| crystal | system | functional | remark | log10 of the equilibrium fractional coverage by the intact molecule, ignoring reactions (250 °C) |
|---|---|---|---|---|
| amorphous Si3N4 film surface with NH2 and NH site densities of 4.3 and 4.3 nm⁻², respectively | tetrakis(dimethylamido)hafnium adsorbed on a full inhibitor layer of trichloro(propyl)silane (bound by Si(nPr)Cl3 + H* → SiC3H7Cl2* + HCl; 2.6 per nm²), less one molecule per cell,, in-plane cell area 1.16 nm², pressure of the gas 10 Pa | transition-state theory on rev-vdW-DF2//r²SCAN+rVV10 | not checked against measurements; a better pose may have been missed; one patch of a glass that a learned potential made; the slab has a lower form; with estimated vibrations | -10.7 |
| methyl-functionalized amorphous SiO2 (model of SiOCH) with 2.8 Si-CH3/nm² and 1.4 OH/nm² | tetrakis(dimethylamido)titanium adsorbed, in-plane cell area 1.45 nm², pressure of the gas 10 Pa | transition-state theory on r²SCAN+rVV10 | not checked against measurements; one patch of a glass that a learned potential made; the slab may have a lower form | -6.8 |
| clean W(110) surface | tetrakis(dimethylamido)hafnium adsorbed on a full inhibitor layer of chlorotrimethylsilane (bound by SiMe3Cl → SiC3H9* + Cl*; 2.0 per nm²), in-plane cell area 1.48 nm², pressure of the gas 10 Pa | transition-state theory on rev-vdW-DF2//r²SCAN+rVV10 | not checked against measurements; the inhibitors move aside, over an unknown barrier; with estimated vibrations | -8.1 |
| clean Ru(0001) surface | HfI4 adsorbed on a full inhibitor layer of acetic acid (bound by AcOH → C2H3O2* + ½ H2; 7.6 per nm²), in-plane cell area 1.57 nm², pressure of the gas 10 Pa | transition-state theory on optB88-vdW//r²SCAN+rVV10 | not checked against measurements; with estimated vibrations | -8.9 |